First-principles data

MnPdTe3 (space group Pm) by r²SCAN+rVV10 => electric field gradient V_zz at Mn -3.44 ×10²¹ V/m², EFG asymmetry parameter η at the Mn site 0.07, magnitude of the Mn quadrupole coupling constant 27.4 MHz, highest Mn NQR frequency 8.22 MHz, electric field gradient V_zz at Pd 2.38 ×10²¹ V/m², EFG asymmetry parameter η at the Pd site 0.36